DFT results

When Zr₃Se in P4/nmm is calculated with r²SCAN, the theoretical density is 6.64 g/cm3, the E_compound − E_competing phases is 92 meV/atom, the E_coh per atom is 5.59 eV/atom and the density of states at the Fermi energy is 0.92 per eV per atom.

We ran r²SCAN on Pt₂Ni in P3̄m1 and found that its theoretical density is 17.59 g/cm3, its E_compound − E_competing phases is -19 meV/atom, its E_coh per atom is 5.47 eV/atom and its density of states at the Fermi energy is 0.48 per eV per atom.